Computed values

V_C near the interface of SiO2 on the polar faces of 4H-SiC, model 3, interface 1: SiO2 on Si-face 4H-SiC(0001), depth in SiC: 1.2 Å, nearest neighbors of site: 4 Si by TASK (remark: one site in one model; not converged with the cell's size; the same calculation in HSE06 missed its lab check) → effective Hubbard correlation energy U of the defect at charge -1 -0.02 eV